{"formula": "(2×2) oxygen-covered Ru(0001) surface (¼ ML in threefold hcp sites)", "case": "reaction HfCl4 → HfCl3* + Cl* at a full inhibitor layer of aniline (bound by aniline → C6H6N* + ½ H2; 4.0 per nm²), 1.76 nm² supercell", "xc": "r²SCAN+rVV10", "remark": "an inhibitor lifts off the surface, over an unknown barrier; includes a rearrangement of the surface; the inhibitors move aside, over an unknown barrier", "transition-state Hf–Cl distance (reacting atoms) [Å]": 2.65, "transition-state Hf–O distance (reacting atoms) [Å]": 2.04, "transition-state Cl–Ru distance (reacting atoms) [Å]": 2.74}
{"formula": "amorphous MoO3 with 4.1 OH/nm² (model of the native oxide on Mo)", "case": "reaction O-H* + Ru(EtCp)2 → O-Ru(EtCp)* + EtCpH (Ru(EtCp)2 = bis(ethylcyclopentadienyl)ruthenium) at a full inhibitor layer of 3-hexyne (bound by hexyne + H* → C6H11*; 2.7 per nm²), 10 Pa gas pressure, 1.46 nm² cell", "xc": "transition-state theory on r²SCAN+rVV10", "remark": "not checked against measurements; a higher saddle may lie on the way; a lower path may exist; from a constrained structure, not a true saddle; one patch of a glass that a learned potential made; with estimated vibrations", "base-10 logarithm of the Arrhenius A factor for reaction from the adsorbed precursor state in s⁻¹ at 250 °C": 13.2, "base-10 logarithm of the unimolecular rate constant from the adsorbed state in s⁻¹ at 250 °C": -9.5}
{"formula": "bare TiN(100)", "case": "reaction Mo(CO)6 → Mo(CO)5* + CO* at a full inhibitor layer of benzotriazole (bound by benzotriazole → C6H4N3* + ½ H2; 5.0 per nm²), 1.78 nm² cell, gas at 10 Pa", "xc": "transition-state theory on rev-vdW-DF2//r²SCAN+rVV10", "remark": "not checked against measurements; from a constrained structure, not a true saddle; with estimated vibrations", "base-10 logarithm of the unimolecular rate constant from the adsorbed state in s⁻¹ at 250 °C": -64.4}
{"formula": "clean W(110)", "case": "reaction C5H14NSi* → CH2* + C4H12NSi* at a full inhibitor layer of (dimethylamino)trimethylsilane (bound by SiMe3(NMe2) → SiC5H14N* + ½ H2; 2.0 per nm²), 1.48 nm² supercell", "xc": "rev-vdW-DF2//r²SCAN+rVV10", "remark": "r2SCAN+rVV10 missed its lab check on layers' densities and losses", "ΔE‡ [eV]": 0.16}
{"formula": "clean Cu(111)", "case": "reaction Ru(EtCp)(NC4H4) → Ru(EtCp)* + NC4H4* (Ru(EtCp)(NC4H4) = (ethylcyclopentadienyl)(pyrrolyl)ruthenium) at a full inhibitor layer of aniline (bound by aniline → C6H6N* + ½ H2; 5.4 per nm²), less one molecule per cell,, 1.48 nm² supercell", "xc": "r²SCAN+rVV10", "remark": "not checked against measurements; a higher saddle may lie on the way; a surface atom is drawn up, over an unknown barrier; from a constrained structure, not a true saddle", "ΔE‡ relative to the separated reactants [eV]": 2.26, "surface reaction barrier starting from the adsorbed state [eV]": 2.86, "ΔE‡ shift of the TS level by the inhibitor (inhibited − uninhibited, best site on each) [eV]": 2.53}
{"formula": "amorphous Ta2O5 (4.7 OH·nm⁻²) following chemisorption of Mo(cht)(CO)3 as Mo(cht)(CO)2* + CO", "case": "reaction Mo(cht)(CO)2* + H2 → Mo(cht)(CO)(H2)* + CO, 1.27 nm² supercell", "xc": "r²SCAN+rVV10", "remark": "not checked against measurements; one patch of a glass that a learned potential made; the ligand could probably leave far faster unaided; the slab has a lower form", "surface reaction barrier starting from the adsorbed state [eV]": 1.93, "ΔE‡ relative to the separated reactants [eV]": 1.78}
{"formula": "amorphous HfO2 surface with 6.7 F atoms per nm²", "case": "tricarbonyl(2,3-dimethylbutadiene)ruthenium adsorbed, 1.19 nm² supercell", "xc": "rev-vdW-DF2//r²SCAN+rVV10", "remark": "not checked against measurements; one patch of a glass that a learned potential made; the slab has a lower form", "adsorption energy for molecular (undissociated) adsorption, negative if favorable [eV]": -0.91}
{"formula": "β-Si3N4(0001) (surface coverage per nm²: 6.0 Cl, 6.0 NH)", "case": "reaction Ru(dmbd)(CO)3 → Ru(dmbd)(CO)2* + CO (Ru(dmbd)(CO)3 = tricarbonyl(2,3-dimethylbutadiene)ruthenium), 10 Pa gas pressure, 1.50 nm² cell", "xc": "transition-state theory on HSE06-D3(BJ)//r²SCAN+rVV10", "remark": "r2SCAN+rVV10 missed its lab check on sticking probabilities", "Arrhenius activation energy of the reaction from the adsorbed state at 250 °C [eV]": 1.64, "base-10 logarithm of the unimolecular rate constant from the adsorbed state in s⁻¹ at 250 °C": -2.2, "log kb (base 10, backward reaction, s⁻¹) at 250 °C": 10.3, "log10 of the reactive sticking probability at 250 °C": -16.0}
{"formula": "wz-CoO(0001) with 5.7 bridging OH nm⁻², as a model of the native oxide on cobalt", "case": "reaction HfCp(NMe2)3 → Hf(C5H5)(NMe2)2* + NMe2* (HfCp(NMe2)3 = (cyclopentadienyl)tris(dimethylamido)hafnium), 1.40 nm² supercell", "xc": "r²SCAN+rVV10", "remark": "this method missed its lab check on barriers; a lower path may exist; includes a rearrangement of the surface", "surface reaction barrier starting from the adsorbed state [eV]": 0.57}
{"formula": "amorphous SiO2 with 4.1 OH per nm²", "case": "reaction [C7H5O2]* + MoCl5 → Cl* + [C7H5O2]MoCl4 at a full inhibitor layer of benzoic acid (bound by PhCOOH + OH* → C7H5O2* + H2O; 3.4 per nm²), less one molecule per cell,, 1.45 nm² cell", "xc": "r²SCAN+rVV10", "remark": "not checked against measurements; one patch of a glass that a learned potential made; the slab has a lower form", "ΔE‡ relative to the separated reactants [eV]": 0.88, "surface reaction barrier starting from the adsorbed state [eV]": 2.20, "reaction energy from the separated reactants to the adsorbed products [eV]": -0.42, "reaction energy from the separated reactants to the separated products [eV]": 0.19}
{"formula": "Si(110), with one H on each top Si atom", "case": "Ge2H6 adsorbed, 1.25 nm² cell, gas at 10 Pa", "xc": "transition-state theory on HSE06-D3(BJ)//r²SCAN+rVV10", "remark": "not checked against measurements", "lg θeq for molecular adsorption at 250 °C, with no reactions considered": -8.5}
{"formula": "amorphous WO3 surface bearing 4.1 OH groups per square nanometer, a model of the native oxide on W metal", "case": "reaction C5H13O2Si* + H* → C3H8 + C2H6O2Si* at a full inhibitor layer of trimethoxy(propyl)silane (bound by Si(nPr)(OMe)3 + H* → SiC5H13O2* + CH4O; 2.0 per nm²), 1.46 nm² supercell", "xc": "transition-state theory on r²SCAN+rVV10", "remark": "this method missed its lab check on layers' densities and losses; a higher saddle may lie on the way; a lower path may exist; a structure isn't fully relaxed; one patch of a glass that a learned potential made; with estimated vibrations", "lg(r_net / s⁻¹) per site, competing pathways excluded, T = 150 °C": -11.5, "lg(r_net / s⁻¹) per site, competing pathways excluded, T = 250 °C": -7.0, "lg(r_net / s⁻¹) per site, competing pathways excluded, T = 350 °C": -3.9, "lg(r_net / s⁻¹) per site, competing pathways excluded, T = 450 °C": -1.7}